compound	symmetry	system	functional	remark	result
hydroxylated monoclinic ZrO2(-111), with 4.5 bridging OH per nm²	-	C atom (bonded to 3 H and C) of intact adsorbed EtSH, coverage 0.75 per nm²	HSE06 ΔSCF on r2SCAN+rVV10 geometries	not checked against measurements; at best metastable, as a reacted form is lower	C 1s BE shift referenced to C with 3 H and one C as bonded neighbours in ethanethiol vapour -0.80 eV
one vanadium atom on free-standing graphene with a single carbon vacancy whose 3 rim atoms are replaced by nitrogen	-	-	RPBE on r2SCAN+rVV10 geometries	the same calculation in r2SCAN+rVV10 missed its lab check	binding energy at the most stable site, relative to the free atom (positive = bound) 5.32 eV; E_TS (through-sheet penetration, free atom = 0) -2.85 eV; ΔE at the most stable site, relative to an adatom on the defect-free sheet -4.66 eV; energy difference between the penetration transition state and an adatom on the pristine sheet, positive if the transition state is higher -2.20 eV
LiNbO3-type LiTaO3	-	aluminum at an interstitial site (Al_{i})	DFT (r2SCAN)	-	minimum Al–O interatomic distance in charge state +2 1.83 Å
OH-terminated m-HfO2(-111) (terminal OH: 2.3 nm⁻², bridging OH: 2.3 nm⁻²)	-	O atom (bonded to C, and to Hf of the surface; O-C 1.28 Å, O-surface Hf 2.22 Å) of intact adsorbed Mo(CO)6, surface coverage 0.76 nm⁻²	HSE06 ΔSCF on r2SCAN+rVV10 geometries	its lab check passed, but had no case like this; a bond of the surface opens	O 1s core ionization energy (relative to the vacuum level of the surface with no adsorbate, calibrated using one experimental peak) 536.48 eV; O 1s core-level shift with respect to the substrate line 1.29 eV
β-Si3N4	No. 176	sulfur substituting for nitrogen (S_{N}), charge -2, spin 1/2, on the N site with 3 Si at a mean 1.74 Å, about C1 symmetry, nucleus: Si with 4 N at 1.70 to 1.75 Å, 5.49 Å from the atom with the most spin	hybrid DFT (HSE06)	this charge is never the stable one; the isotropic part lacks core polarization	²⁹Si principal hyperfine coupling constant (smallest in magnitude) -18.4 MHz; middle principal silicon-29 HFC value by magnitude -18.5 MHz; largest-magnitude principal value of the ²⁹Si hyperfine tensor -21.7 MHz
the reaction NH3* + F* → NH2* + HF* on Al/Co-terminated CoAl(110)	-	-	harmonic transition-state theory on rev-vdW-DF2	this method missed its lab check on barriers	log10 of the reverse rate coefficient in s⁻¹ per surface site at 300 °C, for unit coverages of the reacting species 10.3
α-quartz SiO2	-	sodium at an interstitial site (Na_{i}), charge 0, spin 1/2, about C1 symmetry, nucleus: Si with 4 O at 1.69 to 1.76 Å, with the most spin	hybrid DFT (HSE06)	this charge is never the stable one; the isotropic part lacks core polarization	²⁹Si isotropic hyperfine coupling constant -1149 MHz; axial component b of the ²⁹Si hyperfine tensor (A∥ = a + 2b) -42.6 MHz
gas-phase ion-pair formation e⁻ + InMe2(O2CH) → InMe(O2CH)⁺ + CH3⁻ + e⁻	-	-	ωB97M-V//ωB97X-D3(BJ)	not checked against measurements	thermochemical threshold E_th(0 K) 9.50 eV
Cl on O's site in amorphous In-Ga oxide (In:Ga = 2:1)	-	at an O site originally bonded to Ga at 1.85 Å, Ga at 1.87 Å, In at 2.30 Å	HSE06 (relaxed in HSE06)	a learned potential made the glass; not checked against measurements; one site in one model; may include the glass's own relaxation; includes a lasting rearrangement of the glass; the glass itself moved as HSE06 relaxed it	(+1/−1) charge transition level below the CBM -0.77 eV
4H-SiC	-	platinum substituting for silicon (Pt_{Si}), at the h site of Si, total magnetic moment 3 μ_B for q = -1 and 2 μ_B for q = -2	DFT (r2SCAN)	such barriers missed their lab check, and real ones can be far lower	classical barrier for electron capture at charge state -1 (configuration-coordinate diagram) 0.00 eV; Marcus barrier for conduction-band electron capture by the -1 charge state 0.00 eV
hydroxylated (0001) surface of wurtzite ZnO with 5.6 bridging OH groups per nm²	-	reaction O-H* + RuO4 → O-RuO3(OH)*, 10 Pa gas pressure, 1.08 nm² cell	transition-state theory on r2SCAN+rVV10	this method missed its lab check on sticking probabilities; a higher saddle may lie on the way; includes a rearrangement of the surface; other bonds change too; the path was followed in a higher electronic state; the polar slab has an unscreened field; the product can fall back, so it assumes a further step that takes 1 s	log10 of the net rate per site in s⁻¹ at 150 °C, ignoring competing reactions 0.0; log10 of the net rate per site in s⁻¹ at 250 °C, ignoring competing reactions -2.3; log10 of the net rate per site in s⁻¹ at 350 °C, ignoring competing reactions -3.9; log10 of the net rate per site in s⁻¹ at 450 °C, ignoring competing reactions -5.1
gas-phase reaction TiCp2(NMe2)2 → TiCp2H(NMe2) + MeN=CH2	-	-	transition-state theory on ωB97M(2)//PBE0-D3(BJ)	not checked against measurements	common logarithm of the unimolecular rate coefficient in the high-pressure limit (s⁻¹), 200 °C -10.0; common logarithm of the unimolecular rate coefficient in the high-pressure limit (s⁻¹), 300 °C -6.0; common logarithm of the unimolecular rate coefficient in the high-pressure limit (s⁻¹), 400 °C -3.3
surface reaction SiCH3* + H* → CH4* + Si* on the Ru(0001) surface	-	-	optB88-vdW//rev-vdW-DF2	the same calculation in rev-vdW-DF2 missed its lab check; only an estimate, as no saddle converged	barrier height from the separately adsorbed reactants 2.23 eV
amorphous 10:1:1 indium-gallium-zinc oxide	-	O atom (neighbours In at 2.04 Å (which has 5 O), In at 2.14 Å (5 O), In at 2.17 Å (6 O)), non-defective cell, melt-quench realization 4, spectrum broadened by 1 eV, photon energies calibrated using the experimental ZnO peak	r2SCAN with half a core hole	not checked against measurements; a learned potential made the glass	cross section at the 1st of 3 maxima in the O K-edge NEXAFS spectrum 1.14 Mb; σ_abs at O K-edge peak 2 of 3 0.91 Mb; O K-edge XANES peak cross-section (peak 3 of 3) 0.44 Mb
amorphous 1:3:6 indium-gallium-zinc oxide	-	O atom (bonded to 1 Ga and 2 Zn; to 1 In, 1 Ga and 2 Zn without the defect; 2.58 Å from the defect) at interstitial H (charge -1; as H on metal; nearest metals Ga at 1.6 Å, Zn at 1.9 Å, Ga at 2.5 Å, Zn at 3.2 Å and Zn at 3.5 Å)	DFT (r2SCAN)	not checked against measurements; a learned potential made the glass; usually not the lowest form at this charge; without the cell's charged background, about 0.2 eV higher per unit of positive charge; with the core hole its sign may differ	initial-state ΔBE(O 1s) vs. the O mean in the defect-free film -0.16 eV; initial-state oxygen 1s core-electron binding energy minus that of the same atom without the defect -0.19 eV
Ir	No. 225	interstitial C paired with interstitial H, 108-atom host supercell, solutes separated by 2.88 Å, 2 host atoms adjacent to both, 6 iridium atoms around C and 6 around H	PBEsol on rescaled r2SCAN geometries	not checked against measurements	E_bind (> 0 attractive, < 0 repulsive) -0.026 eV
Ca–Re pair (neutral atoms, isolated)	-	zero of energy at infinitely separated atoms, lowest electronic state obtained	scalar-relativistic LDA	not checked against measurements; lacks spin-orbit coupling, which matters here	E_int at R = 1.6 Å 5.801 eV; E_int at R = 1.8 Å 0.902 eV; E_int at R = 2 Å -0.892 eV; E_int at R = 2.2 Å -1.449 eV; E_int at R = 2.4 Å -1.507 eV
gas-phase abstraction Ru(C2H5)Cp(CO)2 + NH2 → Ru(CH3CH)Cp(CO)2 + NH3	-	-	ωB97X-D3(BJ)	-	reaction entropy ΔS_r (298 K, 1 bar) 11.7 J/(mol K); ZPE contribution to the enthalpy of reaction 2.1 kJ mol⁻¹
gaseous AlMe2Br	-	-	PBE0-D3(BJ)	-	dipole moment 2.14 D; E_HOMO -7.76 eV; computed ε_LUMO − ε_HOMO 6.97 eV; vibrational zero-point energy 189.0 kJ mol⁻¹; absolute entropy at 298 K (standard state) 362 J/(mol K); harmonic wavenumber of the strongest infrared band 746 1/cm
gas-phase dissociation ZrF(NMe2)2⁻ → ZrF(NMe2) + NMe2⁻	-	-	ωB97M-V//ωB97X-D3(BJ)	not checked against measurements; a ground state's spin is unsure	energy of dissociation at 0 K 3.88 eV
P–Co pair (neutral atoms, isolated)	-	lowest electronic state found, unrestricted calculation	scalar-relativistic CCSD(T)	less sure, as one determinant describes the pair poorly; unlike r2SCAN's	number of unpaired electrons (n_α − n_β) at r = 1.8 Å 2
gaseous Si(vinyl)3	-	name: trivinylsilicon	binary-encounter-Bethe (BEB) theory on Hartree-Fock orbitals with an ωB97M-V threshold	not checked against measurements	σ_ion (total, electron impact, 8 eV) 0.350 Å²; σ_ion (total, electron impact, 10 eV) 0.798 Å²; σ_ion (total, electron impact, 12 eV) 1.60 Å²; σ_ion (total, electron impact, 15 eV) 3.63 Å²; σ_ion (total, electron impact, 20 eV) 7.33 Å²; σ_ion (total, electron impact, 30 eV) 12.8 Å²
Hf2Si	No. 140	-	RPBE + Boltzmann transport	the same calculation in r2SCAN missed its lab check	ρ_ph along the a axis at 295 K 38.8 μΩ cm; ρ_c(295 K), phonon-limited 14.7 μΩ cm; phonon-limited electrical resistivity at 295 K, averaged over directions 25.1 μΩ cm
Mo(110) with one Mo atom 4.4 Å below the surface replaced by Mn	-	-	RPBE on rescaled rev-vdW-DF2 geometries	the same calculation in rev-vdW-DF2 missed its lab check on pure metals	substitutional incorporation energy of an isolated Mn atom, with the displaced Mo placed in solid Mo -2.80 eV